Simulation summary

Compound  System  Method  Remark  Result
wurtzite Zn0.67Mg0.33O with Zr on 4.17% of the cation sites and compensating vacancies on 4.17% of the cation sites  stress-free, one quasi-random Zn28Mg16Zr2O48 cell  GGA-PBEsol  not checked against measurements  a-axis length 3.294 Å; cell parameter c 5.031 Å
Al(CH3)I* dissociation into AlI* and CH3* on Mo(111)  -  harmonic transition-state theory on RPBE//rev-vdW-DF2  -  log10 of the forward rate constant in s⁻¹ at 200 °C 10.3; log10 of the forward rate constant in s⁻¹ at 300 °C 10.8; log10 of the forward rate constant in s⁻¹ at 400 °C 11.2; log10(k_rev/s⁻¹) at 300 °C, per site at unit coverages 10.5
CCHCCHCHCHCO* dissociation into CHCHCHCCHC* and CO* on Rh(111)  -  r²SCAN+rVV10//rev-vdW-DF2  not checked against measurements; the slab's lower magnetic state isn't used  ΔE of reaction with adsorbates at infinite separation -0.46 eV
aqueous equilibrium C4H15N3²⁺ ⇌ C4H14N3⁺ + H⁺  ligand, in any protonation state: diethylenetriamine  PBE0-D3(BJ)/SMD//B3LYP-D4 with 12 explicit outer waters  the method's mean absolute error on like measurements is 1.6 log units  acid dissociation exponent at 25 °C 7.6